At the DFT-PBE level, a 2D sheet of SnPtS<sub>2</sub>Se<sub>2</sub> shows an ionization potential of 5.42 eV. According to DFT (LDA), Si<sub>2</sub>GeN<sub>4</sub> (010) in P2<sub>1</sub>/m (7.4 Å slab) has an ionization potential of 6.06 eV. At the DFT-r2SCAN level, the (001) facet of chlorargyrite (silver monochloride) (8.4 Å slab) shows an ionization potential of 5.78 eV. Experiment gives AgCl (Fm-3m) an ionisation energy of 6 eV (photoemission threshold). According to PBE0@PBE, Ga<sub>3</sub>PAs<sub>2</sub> (11-20) in P3m1 (5.9 Å slab) has an ionization potential of 5.87 eV. According to DFT-PBEsol, the (110) surface of Sc3InN4 in P4/mmm (4.5 Å film) has an ionization potential of 3.86 eV. At the DFT (LDA) level, InAlO<sub>3</sub> (100) in C2/m (19.2 Å slab) shows an ionization potential of 6.96 eV. According to PBE0@PBE, B<sub>2</sub>AlN<sub>3</sub> (100) in I-4m2 (5.4 Å slab) has an ionization potential of 7.18 eV. According to r²SCAN+D3(BJ), a sheet of HfTiS2Se2 in P2/m (2 layers) has an ionization potential of 5.78 eV. According to DFT-r2SCAN, a 2D sheet of germanium carbide has an ionization potential of 5.00 eV. According to HSE06@PBE, a 2D sheet of ordered GaTe<sub>0.25</sub>S<sub>0.75</sub> (remark: doubtful) has an ionization potential of 6.04 eV. According to HSE06@PBE, a 2D sheet of CdI2-type hafnium(IV) selenide (2-layer slab) has an ionization potential of 5.87 eV. According to DFT-PBEsol, Al<sub>3</sub>AsSb<sub>2</sub> (010) in Imm2 (19.0 Å slab) has an ionization potential of 4.82 eV. According to DFT-HSE06, wurtzite indium mononitride (10-10) in P6<sub>3</sub>mc (6.2 Å slab) has an ionization potential of 5.77 eV. According to DFT-PBE, a neutral selenium-on-molybdenum antisite defect (Se<sub>Mo</sub>) in a sheet of MoSeTe (36-atom simulation cell) (remark: doubtful) has an ionization potential of 4.73 eV. According to DFT-PBE, Pb<sub>3</sub>Se<sub>2</sub>Te (010) in P2<sub>1</sub>/m (4.4 Å slab) has an ionization potential of 4.67 eV. According to DFT-r2SCAN, BeZn<sub>2</sub>SSe<sub>2</sub> (11-20) in P3m1 (3.8 Å slab) has an ionization potential of 6.43 eV. At the optB86b-vdW level, Si substituting for B in a sheet of BP (1 in 16) shows an ionization potential of 4.99 eV. According to DFT-PBE, cadmium tin diphosphide (11-20) in R3m (4.2 Å slab) has an ionization potential of 5.52 eV. According to HSE06@PBE, ferroelectric orthorhombic zirconium(IV) oxide (100) (5.3 Å slab) has an ionization potential of 8.51 eV. At the vdW-DF level, zinc-blende aluminium arsenide (110) in F-43m (6.0 Å slab) shows an ionization potential of 5.38 eV. When AlAs (F-43m) is measured, the ionisation energy is 6 eV. According to DFT (LDA), a (001) thin film of barium dichloride (about 9 Å thick, with fluorine in place of the outermost chlorine) has an ionization potential of 6.37 eV. At the DFT-r2SCAN level, the (100) surface of In5PAs4 in I-4m2 (8.7 Å film) shows an ionization potential of 5.20 eV. According to DFT (LDA), a sheet of NbOI2 in C2 (3 layers) (remark: doubtful) has an ionization potential of 5.11 eV. According to DFT-PBE, cubic boron nitride (110) (11.5 Å slab) has an ionization potential of 6.68 eV. According to PBEsol+D3(BJ), a 2D sheet of ordered In<sub>0.5</sub>Ga<sub>0.5</sub>Se in P-3m1 (3-layer slab) (remark: doubtful) has an ionization potential of 5.39 eV. According to DFT-r2SCAN, the (111) facet of vacancy-ordered double perovskite caesium hexachloromolybdate(IV) (6.1 Å slab) has an ionization potential of 5.49 eV. At the HSE06+D3(BJ) level, ordered GaAs<sub>0.25</sub>Sb<sub>0.75</sub> (010) in Cm (4.3 Å slab) shows an ionization potential of 5.33 eV. According to DFT-r2SCAN, a (110) thin film of CuZnO<sub>2</sub> (thickness ≈ 8 Å, indexed as {110} in the underlying tetragonal cell, Pb substituted for the outermost Cu) has an ionization potential of 4.79 eV. At the PBE+D3 level, ilmenite-type zinc tin trioxide (0001) in R-3 (18.7 Å slab) shows an ionization potential of 6.74 eV. At the DFT-PBE level, ordered MgS<sub>0.6</sub>Se<sub>0.4</sub> (11-20) in R3m (4.1 Å slab) shows an ionization potential of 6.18 eV. According to DFT-r2SCAN, the (11-20) surface of CdZnSSe in R3m (6.0 Å film) has an ionization potential of 6.06 eV. At the PBEsol+D3 level, a 2D sheet of ordered GaTe<sub>0.5</sub>Se<sub>0.5</sub> in R3m (3-layer slab) (remark: doubtful) shows an ionization potential of 5.45 eV.